Calculated properties

gaseous Zn(EtCp)2, name: bis(ethylcyclopentadienyl)zinc / ωB97M-V//ωB97X-D3(BJ) / Zn-centred 4s character of the orbital holding the additional electron in the structurally rearranged anion: 55 % / C-centred 2p character of the orbital holding the additional electron in the structurally rearranged anion: 26 % / fraction of the rearranged anion's excess-electron orbital lying outside the occupied free-atom shells: 17 % / root-mean-square (RMS) radius of the attached electron's orbital in the structurally rearranged anion: 2.3 angstrom
gaseous ZnCpMe, name: (cyclopentadienyl)(methyl)zinc / ωB97M-V//ωB97X-D3(BJ) (remark: the ion is at best metastable) / Zn-centred 4s character of the orbital holding the additional electron in the structurally rearranged anion: 42 % / C-centred 2p character of the orbital holding the additional electron in the structurally rearranged anion: 20 % / C-centred 2s character of the orbital holding the additional electron in the structurally rearranged anion: 6 % / fraction of the rearranged anion's excess-electron orbital lying outside the occupied free-atom shells: 32 % / root-mean-square (RMS) radius of the attached electron's orbital in the structurally rearranged anion: 2.6 angstrom